Calculated properties

Formula & Space group & System & Method & Remark & Result \\
\hline
monoclinic HfO2 & P21/c & Ba on Hf's site next to Ta on Hf's site, charge 0, spin 1/2, about C1 symmetry, nucleus: O with 2 Hf at 2.00 to 2.06 Å, 1 O at 2.04 Å and 1 Ba at 2.45 Å, 2.04 Å from the atom with the most spin & PBEsol on HSE06 geometries & this charge is never the stable one & isotropic ¹⁷O hyperfine coupling a -46.2 MHz; axial ¹⁷O hyperfine coupling b (A∥ = a + 2b) -65.0 MHz; quadrupole coupling eQVzz/h of ¹⁷O -5.51 MHz; net spin on the atom (in its Voronoi cell) 0.399 electrons \\
monoclinic zirconium oxide & P2$_1$/c, no. 14 & complex formed by substitutional titanium on the zirconium site and substitutional hafnium on the zirconium site ($\mathrm{Ti_{Zr}}$–$\mathrm{Hf_{Zr}}$), charge -1, spin 1/2, about C1 symmetry, nucleus: O with 1 Hf at 2.12 Å, 1 Ti at 2.18 Å and 2 Zr at 2.23 Å, 2.18 Å from the atom with the most spin & r²SCAN on HSE06 geometries & in a test radical the isotropic part was over 25% off the all-electron value & isotropic ¹⁷O hyperfine coupling a -0.44 MHz; axial ¹⁷O hyperfine coupling b (A∥ = a + 2b) -2.33 MHz \\
HZO & Pc, no. 7 & complex formed by substitutional strontium on the hafnium site and substitutional nitrogen on the oxygen site ($\mathrm{Sr_{Hf}}$–$\mathrm{N_{O}}$), polar orthorhombic phase, Hf and Zr in alternate (001) planes, charge +2, spin 1/2, on the O site with 2 Hf and 1 Zr at a mean 2.11 Å, about C1 symmetry, nucleus: O with 1 N at 1.35 Å, 2 Hf at 2.35 Å and 2 Zr at 2.48 to 2.51 Å, 1.35 Å from the atom with the most spin & r²SCAN on HSE06 geometries & in a test radical the isotropic part was over 25% off the all-electron value & isotropic ¹⁷O hyperfine coupling a -27.1 MHz; axial ¹⁷O hyperfine coupling b (A∥ = a + 2b) -30.8 MHz \\
α-Al2O3 & R-3c & C on O's site next to interstitial Cu, charge 0, spin 1/2, about C1 symmetry, nucleus: O with 4 Al at 1.88 to 2.14 Å and 1 Cu at 2.10 Å, 2.1 Å from the atom with the most spin & PBEsol on HSE06 geometries & - & isotropic ¹⁷O hyperfine coupling a -15.0 MHz; axial ¹⁷O hyperfine coupling b (A∥ = a + 2b) -5.83 MHz; quadrupole coupling eQVzz/h of ¹⁷O 2.40 MHz; net spin on the atom (in its Voronoi cell) 0.032 electrons \\
hafnon (hafnium orthosilicate) & - & complex formed by silicon on the hafnium site and substitutional fluorine on the oxygen site ($\mathrm{Si_{Hf}}$–$\mathrm{F_{O}}$), charge 0, spin 1/2, about C1 symmetry, nucleus: O with 2 Si at 1.67 to 1.75 Å and 1 Hf at 2.25 Å, 1.75 Å from the atom with the most spin & DD-PBE0 on HSE06 geometries & - & isotropic ¹⁷O hyperfine coupling a -19.6 MHz; axial ¹⁷O hyperfine coupling b (A∥ = a + 2b) -6.17 MHz; quadrupole coupling eQVzz/h of ¹⁷O 4.50 MHz; net spin on the atom (in its Voronoi cell) 0.033 electrons \\